Calculated properties

α-Al2O3 (R-3c, rhombohedral), lead at the aluminum position (Pb_Al), net spin 1 μB at charge 0 and 0 μB at charge -1 by DD-r2SCAN -> configuration-coordinate difference ΔQ between the q = 0 and q = -1 equilibrium geometries 2.37 amu^½ Å, largest atom displacement on changing charge state, 0/-1 0.14 Å
HfO2 (Pca21), Mg on Hf's site, net spin 1 μB at charge -1 and 0 μB at charge -2 by r2SCAN (remark: one charge is never the lowest (negative U)) -> configuration-coordinate difference ΔQ between the q = -1 and q = -2 equilibrium geometries 2.65 amu^½ Å, largest atom displacement on changing charge state, -1/-2 0.13 Å
C-on-Hf substitutional defect near the amorphous HfO2/amorphous SiO2 heterointerface, 0.1 Å into the amorphous SiO2 from interface 2, at a site bonded to 7 O by HSE06 (remark: one site in one model; a metastable level; includes a wider rearrangement of the stack; involves a charge at which the stack's own anions bond to each other; not converged with the cell's size; its depth differs with its charge; this method missed its lab check; includes rebonding) -> configuration-coordinate difference ΔQ between the +2 and +1 charge states 33.4 amu^½ Å
hexagonal BN, hydrogen at an interstitial site (H_i), net spin 0 μB at charge +1 and 1 μB at charge 0 by HSE06 (remark: one charge is never the lowest (negative U)) -> configuration-coordinate difference ΔQ between the q = +1 and q = 0 equilibrium geometries 2.08 amu^½ Å, largest atom displacement on changing charge state, +1/0 0.57 Å
tetragonal rutile SnO2, carbon at the oxygen position (C_O), net spin 0 μB at charge +4 and 1 μB at charge +3, in a metastable form at charge +3 by HSE06 (remark: it has rearranged away from the named sites; one charge is never the lowest (negative U); the same atoms are lower as another defect; an unsure charge correction) -> configuration-coordinate difference ΔQ between the q = +4 and q = +3 equilibrium geometries 2.92 amu^½ Å, largest atom displacement on changing charge state, +4/+3 0.18 Å
anatase TiO2 (I41/amd, tetragonal), vanadium at the titanium position, net spin 0 μB at charge +1 and 1 μB at charge 0 by HSE06 -> configuration-coordinate difference ΔQ between the q = +1 and q = 0 equilibrium geometries 2.07 amu^½ Å, largest atom displacement on changing charge state, +1/0 0.16 Å
rhombohedral LaAlO3 (R-3c, rhombohedral), copper at the aluminum position (Cu_Al), net spin 1 μB at charge +1 and 2 μB at charge 0 by DD-r2SCAN -> configuration-coordinate difference ΔQ between the q = +1 and q = 0 equilibrium geometries 1.53 amu^½ Å, largest atom displacement on changing charge state, +1/0 0.08 Å
monoclinic ZrO2 (P21/c), Tc on Zr's site, net spin 1 μB at charge -4 and 0 μB at charge -5 by r2SCAN (remark: one charge is never the lowest (negative U)) -> configuration-coordinate difference ΔQ between the q = -4 and q = -5 equilibrium geometries 1.82 amu^½ Å, largest atom displacement on changing charge state, -4/-5 0.13 Å
aluminum vacancy near the Al2O3/Al0.25Ga0.75N(0001) interface, 4.1 Å into the Al0.25Ga0.75N from interface 2, the N face, (000-1), of Al0.25Ga0.75N against Al2O3, at a site bonded to 4 N by HSE06 (remark: one site in one model; the defect moves or rebonds away from this site; this method missed its lab check; includes rebonding) -> configuration-coordinate difference ΔQ between the +3 and 0 charge states 11.8 amu^½ Å
alpha-quartz SiO2 (P3221), vacancy of O next to a vacancy of O, net spin 0 μB at charge +2 and 1 μB at charge +1 by HSE06 (remark: one charge is never the lowest (negative U); an unsure charge correction) -> configuration-coordinate difference ΔQ between the q = +2 and q = +1 equilibrium geometries 3.26 amu^½ Å, largest atom displacement on changing charge state, +2/+1 0.54 Å
rock-salt MgO, carbon at the oxygen position (C_O), net spin 1 μB at charge +5 and 0 μB at charge +4 by DD-r2SCAN (remark: it has rearranged away from the named sites; one charge is never the lowest (negative U); an unsure charge correction) -> configuration-coordinate difference ΔQ between the q = +5 and q = +4 equilibrium geometries 1.40 amu^½ Å, largest atom displacement on changing charge state, +5/+4 0.14 Å
w-AlN, vacancy-calcium pair (V_Al–Ca_Al), net spin 1 μB at charge -1 and 2 μB at charge -2, in a metastable form at charge -2 by HSE06 (remark: the pair isn't bound at some charges) -> configuration-coordinate difference ΔQ between the q = -1 and q = -2 equilibrium geometries 2.14 amu^½ Å, largest atom displacement on changing charge state, -1/-2 0.24 Å
interstitial oxygen near the interfaces of a Hf0.5Zr0.5O2/SiO2 bilayer dielectric on Si(001), 0.1 Å into the Si from interface 4, the lower (001) face of Si against SiO2, bonded to 2 Si at charge 0, bonded to 2 Si at charge -2 by HSE06 (remark: one site in one model; one charge is only metastable; the defect moves or rebonds away from this site; not converged with the cell's size; its depth differs with its charge; this method missed its lab check; includes rebonding) -> configuration-coordinate difference ΔQ between the -1 and -2 charge states 21.8 amu^½ Å
wurtzite GaN (P63mc, hexagonal), fluorine-iron pair (F_i–Fe_Ga), net spin 3 μB at charge +1 and 4 μB at charge 0, in a metastable form at charge +1 by HSE06 (remark: the same atoms are lower as another defect; the pair isn't bound at some charges; one charge would lose its carrier to a band) -> configuration-coordinate difference ΔQ between the q = +1 and q = 0 equilibrium geometries 1.03 amu^½ Å, largest atom displacement on changing charge state, +1/0 0.05 Å
beta-SiC, nitrogen at an interstitial site (N_i), net spin 1 μB at charge 0 and 0 μB at charge -1 by DD-r2SCAN -> configuration-coordinate difference ΔQ between the q = 0 and q = -1 equilibrium geometries 3.13 amu^½ Å, largest atom displacement on changing charge state, 0/-1 0.42 Å
arsenic vacancy near the Al2O3/In0.5Ga0.5As(110) interface, 3.1 Å into the In0.5Ga0.5As from interface 1, the upper (110) face of In0.5Ga0.5As against Al2O3, at a site bonded to 2 Ga + 2 In by HSE06 (remark: one site in one model; one charge is only metastable; not converged with the cell's size; this method missed its lab check; includes rebonding) -> configuration-coordinate difference ΔQ between the +3 and +1 charge states 27.3 amu^½ Å
diamond (C), substitutional gold atom (Au_C), net spin 1 μB at charge +2 and 2 μB at charge +1 by HISS (remark: the spin is unsure) -> configuration-coordinate difference ΔQ between the q = +2 and q = +1 equilibrium geometries 1.50 amu^½ Å, largest atom displacement on changing charge state, +2/+1 0.09 Å
In on Si's site near the interface of amorphous SiO2 on amorphous InGaZnO4, 0.9 Å into the amorphous SiO2 from interface 2, at a site bonded to 4 O by HSE06 (remark: one site in one model; includes a wider rearrangement of the stack; involves a charge at which the stack's own anions bond to each other; not converged with the cell's size; this method missed its lab check; includes rebonding) -> configuration-coordinate difference ΔQ between the +1 and 0 charge states 23.3 amu^½ Å
β-Si3N4 (P63/m), C on Si's site, net spin 1 μB at charge -3 and 0 μB at charge -4 by DD-r2SCAN (remark: one charge is never the lowest (negative U); it has rearranged away from the named sites; the same atoms are lower as another defect; an unsure charge correction) -> configuration-coordinate difference ΔQ between the q = -3 and q = -4 equilibrium geometries 4.96 amu^½ Å, largest atom displacement on changing charge state, -3/-4 0.58 Å
bixbyite Y2O3, zinc at the yttrium position (Zn_Y), on the Y site with 6 O neighbours at a mean 2.28 Å, net spin 2 μB at charge +1 and 1 μB at charge 0 by HSE06 (remark: the same atoms are lower as another defect) -> configuration-coordinate difference ΔQ between the q = +1 and q = 0 equilibrium geometries 2.76 amu^½ Å, largest atom displacement on changing charge state, +1/0 0.18 Å
zinc-blende SiGe (F-43m), Au on Si's site, an ordered alloy, net spin 1 μB at charge 0 and 0 μB at charge -1 by r2SCAN (remark: the spin is unsure) -> configuration-coordinate difference ΔQ between the q = 0 and q = -1 equilibrium geometries 1.75 amu^½ Å, largest atom displacement on changing charge state, 0/-1 0.07 Å
As vacancy near the interface of In0.5Al0.5As strained in-plane to the In0.5Ga0.5As(001) lattice, 6.6 Å into the In0.5Ga0.5As from interface 1, at a site bonded to 2 Ga + 2 In by HSE06 (remark: one site in one model; one charge is only metastable; the defect moves or rebonds away from this site; not converged with the cell's size; this method missed its lab check; includes rebonding) -> configuration-coordinate difference ΔQ between the -1 and -3 charge states 12.6 amu^½ Å
HfZrO4 (Pc, monoclinic), nitrogen at an interstitial site (N_i), net spin 0 μB at charge +1 and 1 μB at charge 0 by r2SCAN -> configuration-coordinate difference ΔQ between the q = +1 and q = 0 equilibrium geometries 4.76 amu^½ Å, largest atom displacement on changing charge state, +1/0 0.62 Å
wurtzite ZnO (P63mc, hexagonal), phosphorus at the oxygen position (P_O), net spin 0 μB at charge +1 and 1 μB at charge 0 by r2SCAN (remark: one charge is never the lowest (negative U); the spin is unsure) -> configuration-coordinate difference ΔQ between the q = +1 and q = 0 equilibrium geometries 8.63 amu^½ Å, largest atom displacement on changing charge state, +1/0 0.94 Å
interstitial H near the Ge(001)/SiO2 interface, 7.2 Å into the Ge from interface 2, bonded to 2 Ge at charge +1, bonded to 1 Ge at charge -1 by HSE06 (remark: one site in one model; this method missed its lab check; includes rebonding) -> configuration-coordinate difference ΔQ between the +1 and -1 charge states 9.0 amu^½ Å
an O vacancy near the interface of HfO2 on GaN(0001), 3.3 Å into the amorphous HfO2 from interface 1, the Ga face, (0001), of GaN against HfO2, at a site bonded to 4 Hf by HSE06 (remark: one site in one model; one charge is only metastable; the glass itself may hold the carrier; the defect moves or rebonds away from this site; not converged with the cell's size; a lower structure may be missing; this method missed its lab check; includes rebonding) -> configuration-coordinate difference ΔQ between the +2 and -2 charge states 29.8 amu^½ Å
beta-Ga2O3, osmium at the gallium position (Os_Ga), on the Ga site with 6 O neighbours at a mean 2.00 Å, net spin 2 μB at charge +1 and 1 μB at charge 0 by HISS -> configuration-coordinate difference ΔQ between the q = +1 and q = 0 equilibrium geometries 1.28 amu^½ Å, largest atom displacement on changing charge state, +1/0 0.10 Å
zinc-blende GaAs (F-43m), Cu on Ga's site next to interstitial H, net spin 1 μB at charge 0 and 0 μB at charge -1 by r2SCAN (remark: depends on the cell's size) -> configuration-coordinate difference ΔQ between the q = 0 and q = -1 equilibrium geometries 1.36 amu^½ Å, largest atom displacement on changing charge state, 0/-1 0.05 Å
O vacancy close to the Ge(001)/GeO2 interface, 0.9 Å into the amorphous GeO2 from interface 2, at a site bonded to 2 Ge by HSE06 (remark: one site in one model; one charge is only metastable; this method missed its lab check; includes rebonding) -> configuration-coordinate difference ΔQ between the 0 and -2 charge states 19.2 amu^½ Å
Ga_Si defect near the interface of SiO2 with the polar faces of Al0.25Ga0.75N, 2.3 Å into the amorphous SiO2 from interface 1, the metal face, (0001), of Al0.25Ga0.75N against SiO2, at a site bonded to 4 O by HSE06 (remark: one site in one model; a metastable level; includes a wider rearrangement of the stack; involves a charge at which the stack's own anions bond to each other; not converged with the cell's size; this method missed its lab check; includes rebonding) -> configuration-coordinate difference ΔQ between the +1 and 0 charge states 16.8 amu^½ Å
ZrSiO4 (I41/amd), F on O's site, net spin 0 μB at charge +1 and 1 μB at charge 0 by HSE06 (remark: one charge is never the lowest (negative U)) -> configuration-coordinate difference ΔQ between the q = +1 and q = 0 equilibrium geometries 1.71 amu^½ Å, largest atom displacement on changing charge state, +1/0 0.22 Å
hexagonal La2O3 (P-3m1), C on O's site, net spin 2 μB at charge 0 and 1 μB at charge -1 by r2SCAN -> configuration-coordinate difference ΔQ between the q = 0 and q = -1 equilibrium geometries 2.35 amu^½ Å, largest atom displacement on changing charge state, 0/-1 0.07 Å